compound, space group, system, method, remark, result
GeSnO4, P21/c, -, PBEsol, -, "lowest zone-centre optic mode frequency (negative when imaginary) 129.0 cm-1; average lattice thermal conductivity at 300 K 17.71 W/(m K); mean phonon thermal conductivity κ_ph at 300 K, excluding phonon-isotope scattering 18.28 W/(m K)"
CaAlF6, Fm-3m, +0.75% uniaxial strain along [111], r2SCAN, -, lowest zone-centre optic mode frequency (negative when imaginary) 37.36 cm-1
ScGd3O, Pm-3m, "+2.4% biaxial strain in the (001) plane, other dimensions held", MACE-MPA-0 (machine-learned potential), not the ground state, lowest zone-centre optic mode frequency (negative when imaginary) 81.68 cm-1
Ge4PbC3, P3m1, -, LDA, -, lowest zone-centre optic mode frequency (negative when imaginary) 58.11 cm-1
BaS2O6, R3, -, SevenNet-0+D3(BJ) (machine-learned potential), -, lowest zone-centre optic mode frequency (negative when imaginary) 59.03 cm-1
In2GeS, R-3m, -, LDA, -, lowest zone-centre optic mode frequency (negative when imaginary) 86.02 cm-1
BaMnGe, P4/nmm, -3% biaxial strain in the (100) plane, PET-OMat-S (machine-learned potential), -, lowest zone-centre optic mode frequency (negative when imaginary) 53.44 cm-1
Cd2OSe, P3m1, at 1 GPa, LDA, -, lowest zone-centre optic mode frequency (negative when imaginary) 23.97 cm-1
CuPt2Ti, I4/mmm, -, r2SCAN, -, lowest zone-centre optic mode frequency (negative when imaginary) 111.7 cm-1
AgNi3N, Pm-3m, -3% biaxial strain in the (001) plane, HSE06, -, lowest zone-centre optic mode frequency (negative when imaginary) 146.0 cm-1
ZrMgTeO6, P312, -, PBEsol, -, lowest zone-centre optic mode frequency (negative when imaginary) 42.89 cm-1
Zn2CdPBr3, Pm, -, r2SCAN, -, "lowest zone-centre optic mode frequency (negative when imaginary) 38.09 cm-1; orientationally averaged electronic relative permittivity ε_r,∞ 4.543; directionally averaged long-wavelength refractive index 2.131"
InAg2LaO4, P-3m1, -, PET-OMAD-S+D3(BJ) (machine-learned potential), -, lowest zone-centre optic mode frequency (negative when imaginary) 15.36 cm-1
CoMgGe, P4/nmm, -, PET-OMAD-S (machine-learned potential), -, lowest zone-centre optic mode frequency (negative when imaginary) 138.6 cm-1
Bi4Al3In, Cm, on the lattice of InAl3Sb4, PET-OMAD-S (machine-learned potential), -, lowest zone-centre optic mode frequency (negative when imaginary) 16.16 cm-1
LaBiO4, C2/c, -, r2SCAN, -, "lowest zone-centre optic mode frequency (negative when imaginary) 92.54 cm-1; orientationally averaged electronic relative permittivity ε_r,∞ 5.040; directionally averaged long-wavelength refractive index 2.245"